First-principles data

In3Ga2AlN6 in Cm, at 8 GPa / rev-vdW-DF2 / volume 13.0 Å³/atom
molybdenum(IV) selenide, nanosheet / r²SCAN+SOC / electron affinity 3.84 eV